Computed values

According to r²SCAN, a (001)-oriented surface of VYOSe₂ [C2/m, monoclinic] (outermost layer a half-occupied layer of V, subsurface Se) has a surface energy of 0.67 J/m². At the r²SCAN level, a (10-10)-oriented surface of CrNbSi [P-62m, hexagonal] (outermost layer Nb, subsurface Si) shows a surface energy of 2.79 J/m². According to r2SCAN+rVV10, a (100)-oriented surface of Bi₂Ba₅P [C2/c, monoclinic] (outermost layer a half-occupied layer of Ba, subsurface Ba and Bi) has a surface energy of 0.51 J/m². At the r2SCAN+rVV10 level, the (21-30) surface of hexagonal LaBr3 [P63/m] (ending in 2 Br over Br and La) shows a surface energy of 0.25 J/m².